Computed values

K2SbF5 (P21/c, monoclinic) by r2SCAN -> electron effective mass along [010] 1.1 m₀, conduction-band effective mass at 6° from the normal to the (001) plane 2.2 m₀, electron effective mass along a direction 6° from [100] 2.8 m₀
Rb2LiVI6 (C2/m, monoclinic) by r2SCAN+U+rVV10 -> electron effective mass along [010] 2.8 m₀, effective mass of electrons along the crystallographic a axis 3.5 m₀
Cs2LiGaF6 (P-3m1, trigonal) by r2SCAN -> m_e* (∥ ab) 0.54 m₀, electron effective mass along c 0.50 m₀
C8H10Br3Cu2NO2 (P-1, triclinic) by r2SCAN+rVV10 -> effective electron mass at 19° to the [110] direction 6.6 m₀, effective electron mass at 23° to the [1−1−1] direction 14 m₀, effective electron mass at 16° to the [1−11] direction 39 m₀
K2YbBe2F8 (R-3m, rhombohedral) by r2SCAN -> m_e* (∥ ab) 0.52 m₀, electron effective mass along c 0.65 m₀
Na2AuP (Cmcm, orthorhombic) by r2SCAN -> electron effective mass along c 0.078 m₀, effective mass of electrons along the crystallographic a axis 0.51 m₀, electron effective mass along [010] 0.63 m₀
SrCaMgSbP (Cmc21, orthorhombic) by r2SCAN+rVV10 -> effective mass of electrons along the crystallographic a axis 0.16 m₀, electron effective mass along c 0.85 m₀, electron effective mass along [010] 1.1 m₀
Ac3MnGa2O9 (C2/m, monoclinic) by r2SCAN+U -> electron effective mass along [010] 0.60 m₀, conduction-band effective mass at 13° from the normal to the (001) plane 0.78 m₀, electron effective mass along a direction 13° from [100] 1.3 m₀
C10H10CoI (Cmcm, orthorhombic) by r2SCAN+rVV10 -> effective mass of electrons along the crystallographic a axis 0.75 m₀, electron effective mass along [010] 2.6 m₀, electron effective mass along c 4.4 m₀
C15H13ClN2O2S (P-1, triclinic) by r2SCAN+rVV10 -> m_e* at 6° from the (100) plane normal 3.3 m₀, electron effective mass at 8° from the c axis 11 m₀, electron effective mass at 7° from the normal to the ac plane 32 m₀
C17H16O4S2 (C2/c, monoclinic) by r2SCAN+rVV10 -> electron effective mass along [010] 3.1 m₀, electron effective mass along c 4.3 m₀, electron effective mass perpendicular to the bc plane 45 m₀
Ba2CdBr6 (P21/c, monoclinic) by r2SCAN+rVV10 -> electron effective mass along [010] 0.52 m₀, electron effective mass at 5° from the c axis 0.54 m₀, m_e* at 5° from the (100) plane normal 0.66 m₀